First-principles data

| formula | symmetry | case | experiment | functional | calculated band-gap energy [eV] |
|---|---|---|---|---|---|
| beta-MoGe2 | I4/mmm | +1.5% shear strain between [001] and [100] | unstrained MoGe2 (phase not stated): band gap = 0 eV (metallic, no gap) | HSE12 | 0.00 |
| Fe2 Hf3 Ni1 | P4/mmm, no. 123 | +3% strain along the [100] axis, no transverse cell relaxation | - | GGA-PBEsol | 0.00 |
| In1 Ni1 Sn1 | I4/mmm, no. 139 | - | - | LDA | 0.00 |
| PdTe | R3m | - | PdTe (NiAs type, P63/mmc): band gap = 0 eV (a metal, no gap) | HSE | 0.00 |
| Ge5SiN8 | F-43m | - | - | LDA | 1.89 |
| Bi1 Fr1 N2 | Fd-3m, no. 227 | cell parameters taken from FrNbN2 | - | rMS-RPBEl | 0.00 |
| Cr2 Mo1 Rh9 | P-3m1, no. 164 | - | - | HISS | 0.00 |
| Au2 Hg1 S1 Se3 Si1 | Cm, no. 8 | - | - | DD-RSH-CAM | 1.78 |